InSbS in Cm, sheet, 1 layer / r2SCAN+D3(BJ) (remark: doubtful) / ionisation energy: 6.7 eV
SnBr2 in P-3m1, sheet, 2 layers / HSEsol / ionisation energy: 6.9 eV
orthorhombic ordered MgS0.5Se0.5 in Pmmn, No. 59, (100) face, 3.8 Å slab / LDA / ionisation energy: 5.7 eV
In3Ga2P4Sb in R3m, (11-20) surface, 8.2 Å film / N12-SX / ionisation energy: 5.2 eV
orthorhombic Hf2MgO5 in Cmcm, No. 63, (001) face, 10.4 Å slab / optB88-vdW / ionisation energy: 5.5 eV
B4 magnesium sulphide, (11-20) face, 6.0 Å slab / TASK / ionisation energy: 6.5 eV
tetragonal MoCs2OBr5 in I4mm, No. 107, (100) face, 3.7 Å slab / LDA / ionisation energy: 5.2 eV
monoclinic MgLiKO2 in C2/m, No. 12, (100) face, 9.3 Å slab / HISS / ionisation energy: 5.8 eV
rhombohedral IrCuS2 in R-3m, No. 166, (11-20) face, 7.1 Å slab / rev-vdW-DF2 / ionisation energy: 5.3 eV
Pb5S2I6 in C2/m, sheet, 1 layer / rVV10 / ionisation energy: 6.0 eV
PtCaH4, (001) film, roughly 10 angstroms thick, using the ordered phase's crystallographic axes / HSE06 / ionisation energy: 6.8 eV
Tl2HSBr, (100) film, roughly 12 angstroms thick, using the ordered phase's crystallographic axes / mTASK / ionisation energy: 4.9 eV